Calculated properties

rhombohedral Cu3Ni3Te8 in #166; DFT-r2SCAN; net magnetic moment 0.10 μB/atom
NiSbO2Cl in P21/m; r2SCAN+U+rVV10; net magnetic moment 0.00 μB/atom
tetragonal Zr4FeIr in #97; DFT-r2SCAN; net magnetic moment 0.00 μB/atom
rhombohedral Ca2MnPt3 in #166; DFT-r2SCAN; net magnetic moment 0.00 μB/atom
NaPtPaSe3 in Cmcm; DFT-r2SCAN; net magnetic moment 0.00 μB/atom
monoclinic Ca6Bi2P in #14; r2SCAN+rVV10; net magnetic moment 0.11 μB/atom
cubic Ti3Zn in #221; DFT-r2SCAN; net magnetic moment 0.00 μB/atom
monoclinic CuAuO2 in #12; DFT-r2SCAN; net magnetic moment 0.07 μB/atom
SrMn4S8 in R-3m; DFT-r2SCAN; net magnetic moment 0.37 μB/atom
orthorhombic CeNiGa2 in #65; DFT-r2SCAN; net magnetic moment 0.00 μB/atom
Na3MoF7 in Cm; r2SCAN+U; net magnetic moment 0.18 μB/atom
tetragonal YbSe2 in #129; DFT-r2SCAN; net magnetic moment 0.21 μB/atom